{"compound": "MgLa2SiO6", "space_group": "R-3", "method": "DFT-HSE06", "CBM effective mass [m0]": 0.65}
{"compound": "Hf2InC", "space_group": "R3m", "method": "PET-OMAD-S (machine-learned potential)", "remark": "without LO-TO splitting", "maximum zone-center phonon frequency (no LO-TO splitting) [cm⁻¹]": 601}
{"compound": "Ca2CuO3", "space_group": "Immm", "system": "-2% strain applied along the [100] axis", "method": "mTASK", "DOS near EF (about ±0.2 eV) [states/eV per atom]": 0.106}
{"compound": "Al2Ga2PAsSb2", "space_group": "Amm2", "method": "r2SCAN+D4", "theoretical band gap [eV]": 0.55}
{"compound": "ThOHBr", "space_group": "R-3m", "system": "in the unit cell of ThOHCl", "method": "rVV10", "theoretical Eg^dir [eV]": 3.332}
{"compound": "LiAlTe2", "space_group": "P-3m1", "method": "DFT-HSE06", "theoretical Eg^dir [eV]": 1.908, "directional harmonic mean hole mass ⟨1/mh*⟩⁻¹ [m0]": 0.335}
{"compound": "Nb5Pb", "space_group": "Cmmm", "method": "DFT-PBEsol", "remark": "without LO-TO splitting", "maximum zone-center phonon frequency (no LO-TO splitting) [cm⁻¹]": 236}
{"compound": "Ca2RuRhN2", "space_group": "Pmmm", "method": "r2SCAN+SOC", "average volume per atom [Å³/atom]": 15.8}
{"compound": "Nb3Ru", "space_group": "Fm-3m", "system": "P = 15 GPa", "method": "SCAN", "average volume per atom [Å³/atom]": 15.5}
{"compound": "SnGeSi", "space_group": "C2/m", "method": "DFT-r2SCAN", "remark": "without LO-TO splitting", "maximum zone-center phonon frequency (no LO-TO splitting) [cm⁻¹]": 426}
{"compound": "SrSn2SbAs", "space_group": "C2/m", "method": "optB88-vdW", "heat of formation [eV/atom]": -0.51}
{"compound": "Nb5Ni", "space_group": "Cmmm", "system": "+2% (001) biaxial strain", "method": "WC", "DOS near EF (about ±0.2 eV) [states/eV per atom]": 1.067}